DFT results

the reaction cyclo[CH2CH2CH2CH2CH2]* → cyclo[CH2CH2CH2CH2CH]* + H* on Ru(10-11) | harmonic transition-state theory on r²SCAN+rVV10//rev-vdW-DF2 (remark: the same calculation in rev-vdW-DF2 missed its lab check on barriers) | log10 kf(200 °C) in s⁻¹: 8.2 | log10 kf(300 °C) in s⁻¹: 8.9 | log10 kf(400 °C) in s⁻¹: 9.4 | common logarithm of the rate constant of the back reaction in s⁻¹ per site, at 300 °C and unit coverages: 2.7 | log10 of the reaction probability per gas-surface collision at 300 °C: -0.2